When Nd2O2(O2) (space group C2/m) (at 600 K) is calculated with r2SCAN meta-GGA, the third- to second-order force ratio F_3/F_2 in percent at classical thermal displacements is 26, the percentage contribution of four-phonon processes to the scattering of heat-carrying phonons is 9 and the tunnelling contribution as a percentage of thermal conductivity is 5. We ran r2SCAN meta-GGA on MgCdZn₂O₄ (space group I4̄2m, No. 121) (temp. 300 K) and found that its third- to second-order force ratio F_3/F_2 in percent at classical thermal displacements is 22, its percentage contribution of four-phonon processes to the scattering of heat-carrying phonons is 9 and its tunnelling contribution as a percentage of thermal conductivity is 1. When GeAsP (space group C2, No. 5) (temp. 300 K) is calculated with r2SCAN+rVV10, the third- to second-order force ratio F_3/F_2 in percent at classical thermal displacements is 16, the percentage contribution of four-phonon processes to the scattering of heat-carrying phonons is 6 and the tunnelling contribution as a percentage of thermal conductivity is 0.00. We ran r2SCAN meta-GGA on Y₄Ga₂O₉ (space group P2₁/c, No. 14) (temp. 600 K) and found that its third- to second-order force ratio F_3/F_2 in percent at classical thermal displacements is 21, its percentage contribution of four-phonon processes to the scattering of heat-carrying phonons is 21 and its tunnelling contribution as a percentage of thermal conductivity is 48. When Al₂SiS (space group I4̄2d, No. 122) (temp. 300 K) is calculated with r2SCAN meta-GGA, the third- to second-order force ratio F_3/F_2 in percent at classical thermal displacements is 17, the percentage contribution of four-phonon processes to the scattering of heat-carrying phonons is 8 and the tunnelling contribution as a percentage of thermal conductivity is 1. We ran r2SCAN+U on LaMo₃(BO₃)₄ (space group R32, No. 155) (temp. 600 K) and found that its third- to second-order force ratio F_3/F_2 in percent at classical thermal displacements is 19, its percentage contribution of four-phonon processes to the scattering of heat-carrying phonons is 39 and its tunnelling contribution as a percentage of thermal conductivity is 38. When BeAs2 (space group P21/c) (at 600 K) is calculated with r2SCAN meta-GGA, the third- to second-order force ratio F_3/F_2 in percent at classical thermal displacements is 20, the percentage contribution of four-phonon processes to the scattering of heat-carrying phonons is 12 and the tunnelling contribution as a percentage of thermal conductivity is 1. When indium monosulfide (space group P6₃/mmc, No. 194) (temp. 300 K) is calculated with r2SCAN+rVV10, the third- to second-order force ratio F_3/F_2 in percent at classical thermal displacements is 19, the percentage contribution of four-phonon processes to the scattering of heat-carrying phonons is 16 and the tunnelling contribution as a percentage of thermal conductivity is 0.00.